[r2SCAN meta-GGA] W4Mo3N7 (P-6m2), (11-20) biaxial strain, ε = -2.4%: lattice parameter along the a axis = 2.823 Å, unit cell dimension c = 19.70 Å, crystallographic density D_x = 13.42 g/cm^3, mean nearest-neighbour distance = 2.134 Å, minimum first-shell coordination distance d_min of Mo = 2.170 Å, distance from Mo to its farthest first-shell neighbor = 2.207 Å
[DFT (PBEsol)] thiospinel nickel cobalt sulfide, +3% uniaxial deformation along [001]: crystallographic density D_x = 5.142 g/cm^3, mean nearest-neighbour distance = 2.169 Å, minimum first-shell coordination distance d_min of Co = 2.218 Å, distance from Co to its farthest first-shell neighbor = 2.244 Å, average transverse strain = -0.858 %
[r²SCAN0] ordered Ge0.3125Si0.6875 (Pm), (010) biaxial strain, ε = +1%: calculated lowest direct bandgap = 1.846 eV
[Stillinger-Weber (force field)] CdHgZn2S4 (P3m1) (remark: without LO-TO splitting): top zone-centre optical mode = 449 cm⁻¹
[GFN1-xTB (tight binding)] Y3Si6N11 (P4bm), (110) biaxial strain, ε = -2.25%: calculated VBM–CBM gap = 0.52 eV
[revPBE+D3(BJ)] AlBN2 (P-3m1), at 6 GPa: effective mass of electrons = 0.43 m_e
[DFT (PBE)] ordered Mg0.5Cd0.5S (R-3m), +1.5% equibiaxial strain in (0001), other strain components zero: static k value = 30.6
[r2SCAN meta-GGA] NbRuO4 (Cmmm), (010) biaxial strain, ε = -0.5%: calculated VBM–CBM gap = 0.00 eV
[PET-OMat-S (machine-learned potential)] NiAgCu2 (Pmm2): B_0 = 136 GPa
[PBE+D3(BJ)] 3R-tungsten disulphide (R3m), (0001) biaxial strain, ε = -4.5%: lowest zone-center optical phonon frequency (negative if imaginary) = 302.3 cm⁻¹
[HSEsol] BiIn2SbTe6, sheet, +2% uniaxial strain along the shortest lattice vector (remark: doubtful: the step to a band edge, which was taken from another method's bands, may not hold here): conduction band minimum below the vacuum level = 5.26 eV
[DFT (PBEsol)] Ca2ZnN2 (I4/mmm): lattice parameter along the a axis = 3.550 Å, unit cell dimension c = 12.46 Å, crystallographic density D_x = 3.670 g/cm^3, mean nearest-neighbour distance = 2.044 Å, minimum first-shell coordination distance d_min of Ca = 2.376 Å, distance from Ca to its farthest first-shell neighbor = 2.519 Å; vs lab value: a = 3.583, c = 12.658 Å